Computed values

DFT-PBEsol gives Ag5Al4 (space group P-1) a calculated E_g of 0.00 eV.
DFT (r2SCAN) predicts that RhNi3Cu4 (space group I4/mmm) (5 GPa) has a calculated E_g of 0.00 eV.
DFT-PBEsol predicts that indium monoantimonide (space group C2/m) has a calculated E_g of 0.00 eV. When InSb (sphalerite, F-43m) is measured, the band gap is 0.18 eV (at Γ).
HISS gives Nb2Mg (space group I4/mmm) a calculated E_g of 0.00 eV.
GW (G0W0 from r2SCAN) gives sulfurous anhydride (space group Aea2) (1 GPa) a calculated E_g of 6.43 eV.
evGW0@r2SCAN gives lithium hexafluorostannate (space group P321) (+2% (10-10) biaxial strain, out-of-plane dimension fixed) a calculated E_g of 10.68 eV.
hybrid DFT (HSE06) predicts that KTlZn2P2 (space group P-3m1) has a calculated E_g of 1.16 eV.
HSE06+D3(BJ) predicts that C16H6N4O4 (space group P21) (at 4.5 GPa) has a calculated E_g of 1.77 eV.
DD-RSH-CAM predicts that SrO2 (space group I4/mmm) (at 6 GPa) has a calculated E_g of 6.54 eV.
rSCAN predicts that MgMoN2 (space group P-6m2) has a calculated E_g of 0.00 eV.
HSE12s gives dicobalt germanide (space group Pnma) (ferromagnetic configuration) a calculated E_g of 0.00 eV. Experiment gives Co2Ge (hexagonal, P63/mmc) a band gap of 0 eV (metallic, no gap).
DFT (LDA) predicts that H4FeO2Br2 (space group C2/m) (spins 90° spiral) has a calculated E_g of 0.00 eV.
DD-r2SCANH gives platinum disulphide (space group R-3m) (8 GPa) a calculated E_g of 1.30 eV. Measurements on PtS2 (P-3m1) at ambient pressure find a band gap of 0.95 eV (layer-type structure).
DFT (r2SCAN) predicts that TaWIr3Co3 (space group Amm2) (at 10 GPa) has a calculated E_g of 0.00 eV.
WC gives Sc3VRu4 (space group R-3m) (+1.5% biaxial strain in the (0001) plane, other dimensions held) a calculated E_g of 0.00 eV.
hybrid DFT (HSE06) predicts that Cs2InBiI6 (space group R3) (+0.75% shear strain between [1-100] and [0001]) has a calculated E_g of 0.79 eV.
hybrid DFT (HSE06) predicts that Sc3InGaN5 (space group Imm2) (-1.5% isotropic strain within the (001) plane) has a calculated E_g of 2.01 eV.
TPSSh gives orthorhombic-I zirconium(IV) oxide (under +3% shear between [010] and [001]) a calculated E_g of 4.78 eV. In experiments on unstrained ZrO2 (phase not stated), the band gap is 5.8 eV.
hybrid DFT (HSE06) gives AuPd5 (space group C2/m) (16 GPa) a calculated E_g of 0.00 eV.
r2SCANh gives C8H8O2Se2 (space group P-1) a calculated E_g of 1.73 eV.
hybrid DFT (HSE06) predicts that RbKAgSb (space group P-6m2) has a calculated E_g of 0.29 eV.
HSEsol gives Nb5Pb (space group Cmmm) a calculated E_g of 0.00 eV.
sX-LDA predicts that Y2AsSb (space group P4/mmm) has a calculated E_g of 0.00 eV.
mBJ gives MoSbF6 (space group R-3) (on the lattice of MoBiF6) a calculated E_g of 3.53 eV.